DFT results

[r2SCAN meta-GGA] Cu6LuO8 (Fm-3m, cubic): g(E_F) = 0.094 per eV per atom